Calculations on C15 LuNi2 (+0.8% uniaxial strain along [001]) with r2SCAN meta-GGA yield a DOS near EF (about ±0.2 eV) of 0.618 states/eV per atom.

Calculations on polar orthorhombic HfO2 in Pca21, #29 with r2SCAN meta-GGA yield a calculated energy band gap of 4.9 eV. In the lab, HfO2 (phase not stated) shows a band gap of 5.55 eV.

With DFT (PBE), we obtain for ErFe3C3 in P63/mmc, #194 a volume of 11 A^3/atom.

Calculations on Cu4SiCO6 in C2, #5 (at 4 GPa) with PET-OMat-S (machine-learned potential) yield a volume of 13 A^3/atom.

Calculations on BiSbTe3 in Pmc21 (+0.8% biaxial strain in the (001) plane) with PBE+D3(BJ) yield a largest Sb–ligand distance in the first coordination shell of 3.276 angstrom and a strain perpendicular to the (001) plane of -0.847 %.

With MACE-MPA-0 (machine-learned potential), we obtain for Pb2TiZrO6 in P4/mmm, #123 (remark: without LO-TO splitting) a maximum zone-center phonon frequency (no LO-TO splitting) of 716 1/cm.

With DFT (PBEsol), we obtain for GeZrO3 in Amm2, #38 (remark: doubtful: it includes the strain energy of another functional's geometry) a formation enthalpy of -2.4 eV per atom.

Calculations on ZnLa2P2Te in P-6m2 with DFT (PBE) yield a lowest Γ-point phonon frequency excluding acoustic modes (imaginary reported as negative) of 35.94 1/cm.